DFT results

Calculations on Cu at the Σ5 symmetric tilt grain boundary with [001] tilt axis and (310) GB plane in bcc Mo (most compressed Mo substitutional site, solute coverage 1/0.78 nm⁻²) with r2SCAN (remark: this method missed its lab check) yield a segregation energy from a substitutional site in bulk Mo (negative if bound) of 0.02 eV.

With PBEsol, we obtain for interfacial Mn at coincident Mo(001)/TiN(001) (Γ = 1/0.79 atoms/nm², 8:9 interface supercell, twisted by 45°, TiN lattice strained -0.7% and -0.7%) (remark: not checked against measurements; an idealized interface, with no sites tried inside the TiN) a segregation energy from a substitutional site in bulk Mo (negative if bound) (most stable site) of -1.47 eV.